Within r2SCAN meta-GGA, SrPt2ZnSi2 (space group P-3m1) is found to have a formation energy of -0.78 eV/atom. Within r2SCAN meta-GGA, Y3Ni2B2N3 (space group I4/mmm, tetragonal) is found to have a formation energy of -1.36 eV/atom. BaNiZn2 (space group Cmcm, orthorhombic) was studied in r2SCAN meta-GGA, where its formation energy equals -0.21 eV/atom. C15H13N3O4 (space group P21, monoclinic) was studied in r2SCAN+rVV10, where its formation energy equals -0.12 eV/atom.